Calculated properties

Within r2SCAN, InSBr [#14] is found to have a mass density of 4.43 g/cm³ and a crystal binding energy relative to isolated atoms of 3.11 eV/atom.
BaMg2V2O8 [#148] was studied in r²SCAN+rVV10, where its mass density equals 4.23 g/cm³ and its crystal binding energy relative to isolated atoms equals 5.96 eV/atom.
Al2O2ClF [P21/m] was studied in r²SCAN+rVV10, where its mass density equals 2.98 g/cm³ and its crystal binding energy relative to isolated atoms equals 5.64 eV/atom.
Within r2SCAN, TiNbFe4 [#216] is found to have a mass density of 7.51 g/cm³, an energy above the convex hull of competing phases of 15 meV/atom, a crystal binding energy relative to isolated atoms of 5.07 eV/atom and a total DOS at the Fermi energy of 0.82 per eV per atom.
Within r²SCAN+U, K2MnF6 [#225] is found to have a mass density of 3.06 g/cm³ and an energy above the convex hull of competing phases of 5 meV/atom. Measurements on it find a density of 2.891 g/cm³ (cubic, K2PtCl6 type, X-ray diffraction).
Mn [#191] was studied in PBE, where its mass density equals 8.20 g/cm³, its energy above the convex hull of competing phases equals 128 meV/atom, its crystal binding energy relative to isolated atoms equals 3.79 eV/atom and its total DOS at the Fermi energy equals 1.34 per eV per atom. In experiments on Mn (I-43m), the cohesive energy is 2.92 eV per atom (0 K). In experiments on Mn (α, I-43m), the density is 7.47 g/cm³ (293 K).
NiMn2VO6 [#1] was studied in r²SCAN+rVV10, where its mass density equals 5.43 g/cm³ and its crystal binding energy relative to isolated atoms equals 5.50 eV/atom.
Within r2SCAN, Cs2ZrSb2 [Ibam] is found to have a mass density of 4.14 g/cm³, an energy above the convex hull of competing phases of -23 meV/atom and a crystal binding energy relative to isolated atoms of 3.13 eV/atom.
Within r²SCAN+rVV10, Li2MnN2H2 [#46] is found to have a mass density of 2.71 g/cm³ and a crystal binding energy relative to isolated atoms of 3.55 eV/atom.
CaCdAs2 [#11] was studied in r²SCAN+rVV10, where its mass density equals 5.51 g/cm³, its crystal binding energy relative to isolated atoms equals 3.13 eV/atom and its total DOS at the Fermi energy equals 0.112 per eV per atom.
Within r2SCAN, SrAgGe [R32] is found to have a mass density of 6.02 g/cm³, a crystal binding energy relative to isolated atoms of 3.34 eV/atom and a total DOS at the Fermi energy of 0.30 per eV per atom.
Within r²SCAN+U, RbCo2F7 [#13] is found to have a mass density of 4.05 g/cm³ and an energy above the convex hull of competing phases of 12 meV/atom.
Within r2SCAN, CuNi2O4 [#2] is found to have a mass density of 5.77 g/cm³, a crystal binding energy relative to isolated atoms of 4.47 eV/atom and a total DOS at the Fermi energy of 0.139 per eV per atom.
Within r²SCAN+U, TiWO4 [#109] is found to have a mass density of 7.39 g/cm³.
Within r2SCAN, RbAg2BS3 [#59] is found to have a mass density of 4.19 g/cm³, an energy above the convex hull of competing phases of 29 meV/atom and a crystal binding energy relative to isolated atoms of 3.69 eV/atom.
Na2PoI6 [#162] was studied in r²SCAN+rVV10, where its mass density equals 4.77 g/cm³, its energy above the convex hull of competing phases equals 62 meV/atom and its crystal binding energy relative to isolated atoms equals 2.21 eV/atom.
TlGdAgTe4 [#129] was studied in r²SCAN+rVV10, where its mass density equals 7.89 g/cm³, its energy above the convex hull of competing phases equals -9 meV/atom, its crystal binding energy relative to isolated atoms equals 3.57 eV/atom and its total DOS at the Fermi energy equals 0.23 per eV per atom.
Within r2SCAN, LiNi2SbO6 [R3] is found to have a mass density of 5.74 g/cm³, an energy above the convex hull of competing phases of 41 meV/atom and a crystal binding energy relative to isolated atoms of 4.48 eV/atom.
Within r2SCAN, Fe10N9 [#115] is found to have a mass density of 5.44 g/cm³, an energy above the convex hull of competing phases of 78 meV/atom, a crystal binding energy relative to isolated atoms of 4.79 eV/atom and a total DOS at the Fermi energy of 0.23 per eV per atom.
Within PBE, ZrBi [#194] is found to have a mass density of 9.02 g/cm³, an energy above the convex hull of competing phases of 92 meV/atom, a crystal binding energy relative to isolated atoms of 4.67 eV/atom and a total DOS at the Fermi energy of 0.68 per eV per atom.
Within r2SCAN, UAu2Bi2 [#164] is found to have a mass density of 12.27 g/cm³, an energy above the convex hull of competing phases of 76 meV/atom, a crystal binding energy relative to isolated atoms of 3.59 eV/atom and a total DOS at the Fermi energy of 0.90 per eV per atom.
Within r2SCAN, Na3SrMnO5 [P1] is found to have a mass density of 3.74 g/cm³, an energy above the convex hull of competing phases of 102 meV/atom and a crystal binding energy relative to isolated atoms of 4.22 eV/atom.
YFe4B4 [P42/n] was studied in r2SCAN, where its mass density equals 6.24 g/cm³, its energy above the convex hull of competing phases equals 40 meV/atom, its crystal binding energy relative to isolated atoms equals 5.63 eV/atom and its total DOS at the Fermi energy equals 0.39 per eV per atom.
Within r2SCAN, Hf4Re5Be3 [#194] is found to have a mass density of 14.67 g/cm³, a crystal binding energy relative to isolated atoms of 6.54 eV/atom and a total DOS at the Fermi energy of 0.55 per eV per atom.